DFT results

•In≡As2O dangling bond with an added F, near the Al2O3/InAs(001) interface with In termination, 0.5 Å deep in InAs, measured from interface 2, its cation-terminated (001) bottom face adjoining Al2O3
functional: r2SCAN
remark: one site in one model; a nearby site is lower; a lower state of another sort isn't counted; the site was built around H, so may be tight; a lower structure may be missing; the passivant also bonds to other atoms; includes a wider rearrangement of the stack; not checked against measurements
Eb (>0 bound) vs. interstitial F at 7.3 Å in InAs, EF = E_VBM(InAs): 0.9 eV
energy gained by moving F from an interstitial site 7.3 Å into InAs to the bound site, EF at the gap centre of InAs: 0.9 eV
binding energy (positive if bound) relative to interstitial F 7.3 Å into the InAs, Fermi level at the CBM of InAs: 0.9 eV